According to MACE-MPA-0 (machine-learned potential), trigonal Hf₂TaNbN₄ (hafnium tantalum niobium nitride) (P3m1, #156) has an enthalpy of formation of -1.44 eV/atom.
At the DFT (r2SCAN) level, orthorhombic Sc₃Ir₃Rh₃Al₂Ga (Imm2, #44) shows an enthalpy of formation of -1.08 eV/atom.